Computed values

compound	symmetry	method	maximum ρλ over the transport axes [×10⁻¹⁶ Ω m²]
NaIr4S8	Cm	r2SCAN	283